Computed values

crystal & case & theory & remark & saddle-point energy relative to the isolated reactants [eV] & activation energy from the adsorbed state [eV] \\
\hline
amorphous SiO2 surface with an OH density of 4.1 nm⁻² & reaction O-[C4H12NSi]* + RuCp2 → O-Ru(C5H5)* + [C4H12NSi]C5H5 (RuCp2 = bis(cyclopentadienyl)ruthenium) at a full inhibitor layer of bis(dimethylamino)dimethylsilane (bound by SiMe2(NMe2)2 + H* → SiC4H12N* + C2H7N; 2.1 per nm²), less one molecule per cell,, 1.45 nm² periodic slab model & ωB97M-V//r2SCAN+rVV10 & not checked against measurements; a higher saddle may lie on the way; from a constrained structure, not a true saddle; one patch of a glass that a learned potential made; the reference layer relaxed to a lower form; the slab has a lower form & 3.07 & 3.88 \\